Calculated properties

aqueous Si-O scission with H2PO4⁻ as the etching species (Si(OSiH3)2(OH)-OSiH3 cluster for SiO2), 3 further explicit waters, etchant at 1 mol/L, associative path by r²SCAN-D4/SMD//B3LYP-D4 (remark: this method missed its lab check) => Gibbs energy of the reactant complex relative to the separated reactants (25 °C) 3.3 kJ/mol, Gibbs energy of the first transition state relative to the separated reactants (Si-O forms, 25 °C) 41.6 kJ/mol, Gibbs energy of the intermediate relative to the separated reactants (adduct, 25 °C) 31.5 kJ/mol, Gibbs energy of the second transition state relative to the separated reactants (Si-O breaks and H transfer, 25 °C) 49.2 kJ/mol, Gibbs energy of the product complex relative to the separated reactants (25 °C) 14.6 kJ/mol
aqueous cleavage of the Si-O bond of Si(OH)3-OAl(OH)3⁻ (a cluster model of a silicate of Al) by HF, 3 further explicit waters, etchant at 1 mol/L, associative path by LC-ωPBE-D3(BJ)/SMD//B3LYP-D4 (remark: this method missed its lab check; includes the metal's uptake of water; the metal may hold too few waters; forms with a further bridge, which can be much lower, were left out) => Gibbs energy of the reactant complex relative to the separated reactants (25 °C) -1.0 kJ/mol, Gibbs energy of the first transition state relative to the separated reactants (Si-F forms, 25 °C) 47.2 kJ/mol, Gibbs energy of the first intermediate relative to the separated reactants (adduct, 25 °C) 41.9 kJ/mol, Gibbs energy of the second transition state relative to the separated reactants (2 H transfers, 25 °C) 58.9 kJ/mol, Gibbs energy of the second intermediate relative to the separated reactants (adduct, 25 °C) 22.0 kJ/mol, Gibbs energy of the third transition state relative to the separated reactants (Si-O breaks, 25 °C) 30.1 kJ/mol
the aqueous cleavage of the Si-N bond of Si(CH3)2(NH2)-NHSiH3 (a cluster model of SiCN) by water, 3 further explicit waters, in pure water, direct path with no adduct by ωB97M-V/SMD//B3LYP-D4 (remark: this method missed its lab check) => Gibbs energy of the reactant complex relative to the separated reactants (25 °C) 17.5 kJ/mol, Gibbs energy of the transition state relative to the separated reactants (Si-O forms, Si-N breaks and H transfer, 25 °C) 117.2 kJ/mol, Gibbs energy of the product complex relative to the separated reactants (25 °C) -14.7 kJ/mol
Si–C bond cleavage in the SiC or SiCO cluster model Si(CH2SiH3)F2-CH2SiH3 by OH⁻ in aqueous solution, 3 further explicit waters, etchant at 1 mol/L, associative path by ωB97M-V/SMD//B3LYP-D4 (remark: this method missed its lab check) => Gibbs energy of the reactant complex relative to the separated reactants (25 °C) 30.0 kJ/mol, Gibbs energy of the first transition state relative to the separated reactants (Si-O forms and H transfer, 25 °C) 41.2 kJ/mol, Gibbs energy of the intermediate relative to the separated reactants (adduct, 25 °C) -25.8 kJ/mol, Gibbs energy of the second transition state relative to the separated reactants (Si-C breaks and H transfer, 25 °C) 95.4 kJ/mol, Gibbs energy of the product complex relative to the separated reactants (25 °C) -105.4 kJ/mol